| compound | space group | system | functional | remark | result |
|---|---|---|---|---|---|
| CaPbF4 | #123 | - | DFT-PBEsol | - | compression modulus 81 GPa |
| Ba4Ca4GaSn3 | #1 | - | DFT-PBEsol | - | compression modulus 21 GPa |
| Rb3MoO3F3 | R3 | - | DFT-PBEsol | - | computed direct band gap 4.025 eV |
| CaMg2La | Fm-3m | - | HISS | - | computed electronic band gap 0.0 eV |
| Cr2Pt3 | #139 | - | PET-OMat-S (machine-learned potential) | - | G_Hill 109.7 GPa; Young's modulus (Voigt–Reuss–Hill average) 283.0 GPa; C11 450.2 GPa; C12 81.33 GPa; C13 160.1 GPa; C33 319.1 GPa |
| RbNaLiH3 | #44 | - | DFT-r2SCAN | - | maximum phonon frequency at Γ (simulation cell) 1061 cm⁻¹ |
| Ga2AlB2P5 | #160 | - | DFT-PBEsol | - | compression modulus 104 GPa |
| GeSi9 | #44 | - | CAM-B3LYP | - | computed direct band gap 4.242 eV |
| MgIn2S4 | #121 | - | AM05 | doubtful | directionally averaged hole effective mass (harmonic mean) 0.569 m_e |
| Ag2O | Fm-3m | - | DFT (LDA) | - | softest optical mode frequency at q = 0 (negative if unstable) -108.4 cm⁻¹ |
| 1T-PdSe2 | - | - | DFT-PBEsol | doubtful | mean Fermi velocity ⟨vF⟩ 5.803 10⁵ m/s |
| Zn4SSe2Te | #156 | - | PET-OMat-S (machine-learned potential) | - | compression modulus 53 GPa |
| LiCuAl2S4 | I-4 | - | optB88-vdW | - | softest optical mode frequency at q = 0 (negative if unstable) 79.75 cm⁻¹ |
| Y2Au2S3O | #6 | - | DFT-PBEsol | - | directionally averaged hole effective mass (harmonic mean) 0.817 m_e; maximum phonon frequency at Γ (simulation cell) 549.9 cm⁻¹ |
| LaCuP2 | I-4m2 | on the lattice of YCuP2 | DFT-HSE06 | - | near-Fermi-level density of states (DOS, window half-width ≈ 0.2 eV) 0.166 states/eV per atom; mean Fermi velocity ⟨vF⟩ 6.027 10⁵ m/s |
| orthorhombic CuGeO3 | #51 | +1% biaxial strain in the (001) plane, other dimensions held | rVV10 | not the ground state | softest optical mode frequency at q = 0 (negative if unstable) 51.11 cm⁻¹ |